Calculated properties

* Fe3Rh2Ir3 (Pmmm): r²SCAN nearest neighbours (Fe–Ir) 2.60 Å, nearest neighbours (Fe–Rh) 2.60 Å, nearest neighbours (Rh–Ir) 2.68 Å
* Zr2Mn (C2/m): r²SCAN nearest neighbours (Mn–Mn) 2.76 Å, nearest neighbours (Zr–Mn) 2.83 Å
* SrAuCd (Pnma): r²SCAN nearest neighbours (Au–Cd) 2.90 Å, nearest neighbours (Sr–Au) 3.24 Å
* Zr2Co2Al (Cmmm): r²SCAN nearest neighbours (Co–Al) 2.42 Å, nearest neighbours (Zr–Co) 2.62 Å
* CaCuHg2F8 (P-1): r²SCAN nearest neighbours (Cu–F) 1.88 Å, nearest neighbours (Hg–F) 2.26 Å, nearest neighbours (Ca–F) 2.27 Å
* Y2Ni4PdAs3 (P-4m2): r²SCAN nearest neighbours (Ni–As) 2.26 Å, nearest neighbours (Ni–Pd) 2.42 Å, nearest neighbours (Y–Ni) 3.06 Å
* In2SeS2 (P-3m1): r2SCAN+rVV10 nearest neighbours (In–S) 2.53 Å, nearest neighbours (In–Se) 2.91 Å
* PdPtCuZn (F-43m): r²SCAN nearest neighbours (Pd–Cu) 2.60 Å, nearest neighbours (Pd–Zn) 2.60 Å, nearest neighbours (Pt–Cu) 2.60 Å
* HgGa2Br8 (C2/c): r2SCAN+rVV10 nearest neighbours (Ga–Br) 2.29 Å, nearest neighbours (Hg–Br) 2.74 Å
* Ba2Ag5BiS6 (C2/m): r²SCAN nearest neighbours (Ag–S) 2.39 Å, nearest neighbours (Bi–S) 2.85 Å, nearest neighbours (Ba–S) 3.18 Å
* FrYMnTe3 (Cmcm): r2SCAN+rVV10 nearest neighbours (Mn–Te) 2.69 Å, nearest neighbours (Y–Te) 3.09 Å, nearest neighbours (Fr–Te) 3.88 Å
* LiCu2BP2O8(OH)2 (C2/c): r2SCAN+U nearest neighbours (H–O) 0.97 Å, nearest neighbours (B–O) 1.47 Å, nearest neighbours (P–O) 1.52 Å, nearest neighbours (Cu–O) 1.94 Å, nearest neighbours (Li–O) 2.06 Å
* K2Hf(BO3)2 (R-3m): r²SCAN nearest neighbours (B–O) 1.38 Å, nearest neighbours (Hf–O) 2.07 Å, nearest neighbours (K–O) 2.80 Å
* Hf3Au5 (P4/mmm): r²SCAN nearest neighbours (Hf–Au) 2.88 Å
* CuMnPdO4 (Imma): r2SCAN+U nearest neighbours (Cu–O) 1.96 Å, nearest neighbours (Mn–O) 1.97 Å, nearest neighbours (Pd–O) 2.04 Å
* VW2Ru5B2 (P4/mbm): r²SCAN nearest neighbours (Ru–B) 2.13 Å, nearest neighbours (V–Ru) 2.55 Å, nearest neighbours (W–B) 2.59 Å
* Pd(AsF6)Br (P1): r2SCAN+rVV10 nearest neighbours (As–F) 1.70 Å, nearest neighbours (Pd–F) 2.08 Å, nearest neighbours (Pd–Br) 2.43 Å
* Sr2USe4 (Pbam): r2SCAN+rVV10 nearest neighbours (U–Se) 2.78 Å, nearest neighbours (Sr–Se) 3.08 Å
* RbHgAuSe2 (P2/c): r2SCAN+rVV10 nearest neighbours (Au–Se) 2.42 Å, nearest neighbours (Hg–Se) 2.70 Å, nearest neighbours (Rb–Se) 3.47 Å
* LaMoN3 (Ama2): r²SCAN nearest neighbours (Mo–N) 1.78 Å, nearest neighbours (La–N) 2.45 Å
* AgCu4F7 (Imm2): r²SCAN nearest neighbours (Cu–F) 1.87 Å, nearest neighbours (Ag–F) 2.56 Å
* Na2InUTe4 (P2/m): r2SCAN+rVV10 nearest neighbours (In–Te) 3.03 Å, nearest neighbours (U–Te) 3.10 Å, nearest neighbours (Na–Te) 3.18 Å
* HfZrNb2 (Cmm2): r²SCAN nearest neighbours (Nb–Nb) 2.68 Å, nearest neighbours (Hf–Nb) 2.90 Å, nearest neighbours (Zr–Nb) 2.92 Å
* C30H39N3O7 (P1): r2SCAN+rVV10 nearest neighbours (H–N) 1.02 Å, nearest neighbours (C–H) 1.08 Å, nearest neighbours (C–O) 1.21 Å, nearest neighbours (C–N) 1.34 Å, nearest neighbours (C–C) 1.39 Å
* Sr3Al2Sn3 (Cmcm): r²SCAN nearest neighbours (Al–Sn) 2.81 Å, nearest neighbours (Sr–Sn) 3.25 Å, nearest neighbours (Sr–Al) 3.40 Å
* C6H8N3O9PPb (P-1): r2SCAN+rVV10 nearest neighbours (Pb–O) 2.28 Å
* Li5BiSi2O8 (C2): r²SCAN nearest neighbours (Si–O) 1.61 Å, nearest neighbours (Li–O) 1.88 Å, nearest neighbours (Bi–O) 2.19 Å
* Pd8In2Al (Immm): r²SCAN nearest neighbours (Pd–Al) 2.43 Å, nearest neighbours (Pd–In) 2.72 Å, nearest neighbours (Pd–Pd) 2.76 Å
* Y6CSe3S2 (C2/m): r²SCAN nearest neighbours (Y–C) 2.52 Å, nearest neighbours (Y–S) 2.75 Å, nearest neighbours (Y–Se) 2.87 Å
* Cu2Ti3P6TeO24 (R3): r²SCAN nearest neighbours (P–O) 1.52 Å, nearest neighbours (Ti–O) 1.89 Å, nearest neighbours (Te–O) 2.09 Å, nearest neighbours (Cu–O) 2.21 Å
* NbFeRhZn (F-43m): r²SCAN nearest neighbours (Fe–Zn) 2.63 Å, nearest neighbours (Nb–Fe) 2.63 Å, nearest neighbours (Rh–Zn) 2.63 Å
* SrSmAlO4 (I4mm): r²SCAN nearest neighbours (Al–O) 1.86 Å, nearest neighbours (Sm–O) 2.37 Å, nearest neighbours (Sr–O) 2.39 Å